First-principles data

| crystal | case | functional | remark | core-level Co 2p3/2 binding energy (from the Fermi level, calibrated to one measured line) [eV] |
|---|---|---|---|---|
| bare (0001)-oriented cobalt surface | surface Co atom (bonded to 9 Co, and to Si of the adsorbate; 0.1 Å below the adsorbate-free surface's top heavy atom) beside reacted SiCl4 (split into Cl2Si (on Co) and 2 × Cl (on Co)), coverage 1.19 × 10¹⁴ cm⁻² | r²SCAN ΔSCF on r²SCAN+rVV10 geometries | its lab check passed, but had no case like this; its calibration, in a metal, may not carry over; other products may be lower; about the mean of a spin-split line | 778.44 |
| uncovered (111) face of CoSi2 with a terminal silicon–cobalt–silicon trilayer | surface Co atom (bonded to H and 7 Si, and to Al of the adsorbate; 0.4 Å below the adsorbate-free surface's top heavy atom) beside reacted AlHMe2 (split into CH3Al (on Co and Si), H (on Co and Si) and CH3 (on Si)), coverage 0.91 × 10¹⁴ cm⁻² | r²SCAN ΔSCF on r²SCAN+rVV10 geometries | its lab check passed, but had no case like this; its calibration, in a metal, may not carry over; other products may be lower | 778.52 |
| Ir(111) slab with a p(2×2) array of O adatoms in threefold fcc positions (¼ monolayer) | Co atom (bonded to H, 5 C and Co) of intact adsorbed dicobalt hexacarbonyl tert-butylacetylene, coverage 0.98 × 10¹⁴ cm⁻² | r²SCAN ΔSCF on r²SCAN+rVV10 geometries | its lab check passed, but had no case like this; its calibration, in a metal, may not carry over; at best metastable, as a reacted form is lower; less sure for a transition metal in a compound | 780.35 |
| RuAl(110) (clean surface) | Co atom (in C10H9Co2O4; bonded to 4 C and Co, and to 2 Al and Ru of the surface) of reacted dicobalt hexacarbonyl tert-butylacetylene (split into C10H9Co2O4 (on Al and Ru), 2 × CO (on Ru) and H (on Ru)), coverage 1.00 × 10¹⁴ cm⁻² | PBEsol ΔSCF on r²SCAN+rVV10 geometries | its lab check passed, but had no case like this; its calibration, in a metal, may not carry over; other products may be lower; less sure for a transition metal in a compound | 779.47 |
| bare (0001)-oriented ruthenium surface | Co atom (in C5H5Co; bonded to 5 C, and to 3 Ru of the surface) of the adsorbed product of the step Co(C5H5)(CO)* → Co(C5H5)* + CO* (earlier: CoCp(CO)2 dissociates at its bond to CO), coverage 0.99 × 10¹⁴ cm⁻² | r²SCAN ΔSCF on r²SCAN+rVV10 geometries | its lab check passed, but had no case like this; not fully relaxed in its magnetic state; may be in another magnetic state; its calibration, in a metal, may not carry over; the product may have lower forms; less sure for a transition metal in a compound | 778.43 |